Calculated properties

Crystal & Symmetry & System & Functional & Remark & Result \\
\hline
CsKTe & P4/nmm & - & DFT (PBEsol) & - & elastic constant C44 5.44 GPa; Poisson's ratio (Hill average) 0.304; longitudinal speed of sound in a polycrystal 2.426 km/s; transverse speed of sound in a polycrystal 1.287 km/s; elastic Debye temperature 120.1 K \\
SrCuBi & No. 187 & - & r²SCAN+rVV10+SOC & doubtful: it includes the strain energy of another functional's geometry & formation energy -0.58 eV per atom \\
Zr$_3$TaSi$_2$ & No. 42 & - & r2SCAN meta-GGA & - & formation energy -0.77 eV per atom \\
(100)-oriented Sn$_3$TeSe$_3$ surface & No. 11 & 8.8 Å thick film & DFT-LDA & - & work function 5.08 eV \\
HgMoO$_4$ & No. 15 & neutral molybdenum antisite on the mercury site ($\mathrm{Mo_{Hg}}$), 24-atom supercell & AK13 & doubtful: the moment doesn't fit the electron count, so bands are partly filled on this k-mesh & net spin moment of the cell 2.821 μB; largest spin moment on one atom 2.582 μB \\
(001)-oriented LaAuS$_2$ surface & No. 51 & 5.8 Å thick film & HSE06 hybrid DFT & - & ionization energy 4.83 eV \\
(0001)-oriented Mg$_3$YSc$_3$ surface & No. 176 & 7.8 Å thick film & HSE06 hybrid DFT & - & work function 3.69 eV \\
CsLaTe$_2$ & No. 166 & substitutional sulfur impurity at the tellurium site ($\mathrm{S_{Te}}$), on 1 of 14 sublattice sites & DFT (PBEsol) & - & calculated widest gap near the Fermi level 1.557 eV; calculated gap between filled and empty levels 1.557 eV \\
CdHg$_2$S$_3$ & No. 119 & neutral missing mercury atom ($\mathrm{v_{Hg}}$), 30-atom supercell & mBEEF & doubtful: the moment doesn't fit the electron count, so bands are partly filled on this k-mesh & net spin moment of the cell 0.874 μB; largest spin moment on one atom 0.061 μB \\
Ag2O3 & Fdd2 & In substituting for Ag, 25% In & MGGAC & - & calculated widest gap near the Fermi level 0.813 eV; calculated gap between filled and empty levels 0.813 eV \\
Y$_4$SnBi$_2$ & No. 122 & neutral carbon interstitial defect ($\mathrm{C_{i}}$), 28-atom supercell & HSE12 & - & density of states within about 0.4 eV of the Fermi level 0.607 states/eV per atom \\
Hf$_2$MnO$_3$ & No. 190 & - & DFT-LDA & - & magnetic moment 0.54 μB per atom \\